First-principles data

## bare Mo(110) versus amorphous HfO2 with 6.7 OH per nm², initial uptake of MoOCl4 with no inhibitor, precursor at 10 Pa
transition-state theory on optB88-vdW//r²SCAN+rVV10 (no better than guessing on published processes) results
remark: r2SCAN+rVV10 missed its lab check on sticking probabilities; first steps on ideal surfaces, not a film's selectivity; one patch of a glass that a learned potential made; this approach missed its lab check on selectivity; uptake on HfO2 may be too low; uptake on Mo(110) may be too high
log10 of the uptake rate ratio of Mo(110) to HfO₂ at 250 °C: 1.0
log10 of the uptake rate ratio of Mo(110) to HfO₂ at 400 °C: 2.0